First-principles data

Q: What does AMSET without the carriers' screening of phonons (r2SCAN's bands fitted to HSE06's, with spin-orbit coupling) give for BeAl2S4 (space group I-4) (temperature: 600, bands: hse06, carriers: holes, doping: 19)?
A: The p-type Seebeck coefficient S (10¹⁹ cm⁻³, 600 K, AMSET) is 560 μV K⁻¹, the (S²σ)_max for hole doping (AMSET, T = 600 K) is 12.0 μW/(cm K²), the doping-optimised p-type AMSET power factor along the most favourable axis at 600 K is 14.1 μW/(cm K²), the p-type power factor anisotropy at 600 K (AMSET, best-axis peak over worst-axis value at the same doping) is 1.8 and the maximum p-type thermoelectric figure of merit at 600 K (assumed κL) is 0.56.

Q: What does r2SCAN+rVV10 give for CuMgInTe3 (space group Cm)?
A: The lattice thermal conductivity along the a axis at 300 K from the Boltzmann transport equation with r2SCAN is 5.74 W/m-K, the BTE-calculated b-direction phonon thermal conductivity κph at 300 K in r2SCAN is 7.20 W/m-K, the κph ∥ c (300 K, BTE, r2SCAN) is 5.52 W/m-K, the phonon MFP at 50% of cumulative κL at 300 K from the Boltzmann transport equation with r2SCAN is 113.0 nm, the direction-averaged phonon thermal conductivity of the isotopically pure crystal at 300 K from the Boltzmann transport equation with r2SCAN is 6.29 W/m-K and the Γ_4ph/Γ_total of heat-carrying phonons (r2SCAN+vdW, 300 K) is 18.9 %.

Q: What does r2SCAN+U give for cubic Cr₄MnMgO₈ (space group F4̄3m)?
A: The ρ is 4.66 g/cc and the E_hull (compound itself excluded from the hull) is 2 meV atom⁻¹.

Task: estimate the TASK result for RhSbSe (space group P213).
Answer: TASK-calculated energy separation between the lowest direct gap and the fundamental gap 0.36 eV

Q: What does HSE give for orthorhombic LiGe₂N₃ (space group Cmc2₁)?
A: The atomic volume is 11.0 Å³/atom.

Task: estimate the HSE06+D3 result for monoclinic HgTeSe₂ (space group C2/m).
Answer: heat of formation -0.13 eV per atom

Q: What does r2SCAN with the gap of HSE06, with independent particles give for Aurivillius-phase Ta₂Bi₂SrO₉ (space group Cmc2₁)?
A: The largest principal refractive index at 633 nm is 2.25.

Q: What does Boltzmann equation in PET-MAD, on a structure that the potential relaxed and DFT didn't give for Y3Ga5O12 (space group Ia-3d) (temperature: 300)?
A: The MLIP-BTE ⟨κ_lat⟩ at 300 K is 9.46 W/m-K, the lattice contribution to the thermal conductivity at 300 K, maximum over all directions (Boltzmann transport, machine-learnt potential) is 9.46 W/m-K, the lattice thermal conductivity along the least conductive direction at 300 K (BTE, machine-learned potential) is 9.46 W/m-K, the κph anisotropy ratio (max/min, 300 K, MLFF + BTE) is 1.00, the κL,avg (300 K, isotopically pure, BTE, MLIP) is 9.48 W/m-K and the average fractional linewidth Γ/ω at T = 300 K from the phonon BTE with an ML potential is 1.70 %.
In experiments on it, the thermal conductivity is 9 W/(m K) (garnet, 298 K, undoped).

Task: estimate the r²SCAN result for monoclinic CaLi₂Br₄ (space group C2/m).
Answer: atomic volume 28.7 Å³/atom

Task: estimate the r2SCAN+rVV10 result for rhombohedral Mg₄Se₃S (space group R3m).
Answer: atomic volume 25.1 Å³/atom

Q: What does r2SCAN+U give for trigonal VCa₂O₃ (space group P3̄m1)?
A: The energy gain ΔE of the spin-spiral (SS) state vs. the lowest collinear state is 6.5 meV per magnetic atom, the twist rate of the spin spiral is 731 ° per nm, the pitch length of the magnetic spiral is 5 Å and the departure from collinearity between the closest mutually rotated neighbouring moments in the spiral is 60 deg.

Task: estimate the r²SCAN result for tetragonal SnGaCuS₄ (space group I4̄).
Answer: lattice thermal conductivity along the a axis at 300 K from the Boltzmann transport equation with r2SCAN 8.95 W/m-K, BTE-calculated b-direction phonon thermal conductivity κph at 300 K in r2SCAN 8.95 W/m-K, κph ∥ c (300 K, BTE, r2SCAN) 12.00 W/m-K, phonon MFP at 50% of cumulative κL at 300 K from the Boltzmann transport equation with r2SCAN 146.8 nm, direction-averaged phonon thermal conductivity of the isotopically pure crystal at 300 K from the Boltzmann transport equation with r2SCAN 10.20 W/m-K and four-phonon scattering fraction for heat-carrying modes at 300 K from the Boltzmann transport equation with r2SCAN 16.8 %